Calculated properties

formula  symmetry  case  method  remark  result
AlIr  Pm-3m  niobium diffusion via vacancies, substitutional on the Al site, paired with V_Al  PBEsol on r2SCAN geometries  the same calculation in r2SCAN missed its lab check; may not be converged with the cell's size  activation energy of diffusion at a fixed vacancy concentration 3.25 eV
TiO2(101) (anatase, clean surface)  -  ordered monolayer of the thiol C11H25NS (R-SH → RS* + H*, R = 11-aminoundecyl, H* on a surface anion)  BEEF-vdW on rev-vdW-DF2 geometries  not checked against measurements; a small difference, which magnifies errors; at one density or more, protons moved, so the layer isn't quite the equation's product  reaction energy per additional molecule as coverage goes from 2.58 to 3.45 nm⁻² (negative if favourable) -1.1 eV; reaction energy per additional molecule as coverage goes from 3.45 to 5.17 nm⁻² (negative if favourable) -0.5 eV
bilayer of HfSSe (Se-Hf-S from the bottom) on HfSSe (S-Hf-Se from the bottom) in AbC AcB stacking  -  anion positions in capital letters, lowest atomic plane first  LDA  not checked against measurements  interlayer separation measured between the facing planes of atoms 2.974 angstrom; out-of-plane potential difference (top minus bottom, in vacuum) 116.5 mV; interlayer shear frequency ωS in the rigid-layer model 13.7 1/cm; out-of-plane rigid-layer mode frequency 30.9 1/cm; difference in mean electrostatic potential at the atomic sites (upper layer minus lower) 96.0 mV
PH2 adsorbed on Al/Cu-terminated η2-CuAl(001) (axes b < c < a)  -  -  optB88-vdW//rev-vdW-DF2  the same calculation in rev-vdW-DF2 missed its lab check  formation energy (reference species: PH3(g), H2(g)) -1.31 eV
corundum (aluminum oxide)  -  Co_{Al}, net magnetization 0 μB (q = 0), 1 μB (q = -1), metastable geometry for q = -1  HSE06  a lower electronic state was found; such energies were too low in their lab check  vertical transition energy for radiative electron capture, initial charge state 0 2.71 eV; optical ionization energy (vertical) for electron detrapping from charge -1 5.64 eV; vertical photoluminescence energy for hole capture at charge -1 2.48 eV; vertical valence-band-to-defect transition energy, initial charge 0 5.41 eV
gaseous FeI2  -  name: iron diiodide  binary-encounter-Bethe (BEB) theory on Hartree-Fock orbitals with an ωB97M-V threshold  not checked against measurements; its ionization threshold is unsure  electron-impact total ionization cross section (TICS) at 10 eV 0.00721 Å²
otherwise H-saturated Ge(110)  -  reaction SiCl3* + H* → SiCl2* + HCl(g) (elimination from an adsorbed fragment; the group's Cl leaves with the other site's H) at two bonded surface atoms (Ge-SiCl3 and Ge-H), 1.36 nm² surface cell  rev-vdW-DF2//r2SCAN+rVV10  not checked against measurements  energy change of reaction to the separated products at the most favorable site identified 2.19 eV
gaseous Hf2(C7H17N2O)2(OEt)6 (C7H17N2O has SMILES CN(C)CC([O-])CN(C)C)  -  from the crystal with space group P-1, 2 formula units per primitive cell, hypothetical packing copied from the Ti analogue, an ordered model of a disordered crystal  rev-vdW-DF2  -  dipole moment 0.62 D; ⟨Hf–O⟩ 2.051 angstrom; ⟨Hf–N⟩ 2.502 angstrom; mean bridged Hf···Hf interatomic distance 3.540 angstrom